Calculations on F on P's site in GaAl3P4 (space group P-43m) (an ordered alloy) with DFT (r2SCAN) yield a net atomic charge of F from Bader analysis, defect charge state +2 of -0.96 e and a net atomic charge of F from Bader analysis, defect charge state 0 of -1.00 e.